Pm-3m FeNi3(110)/Cmcm CaPtO3(110) stack
functional: r2SCAN+rVV10 with HSE06 band edges
remark: this method failed a lab check: a barrier's change between two metals on one substrate
electron barrier height: 2.12 eV
hole barrier height: 0.99 eV

S in place of Si at the interface of C49-TiSi2(010) on Si(001), 1.69×10¹⁴ per cm²
functional: DFT-r2SCAN
remark: a nearly equal site gives another shift; an idealized interface; this method failed its lab check
electron Schottky barrier height: 0.36 eV
SBH for holes: 0.42 eV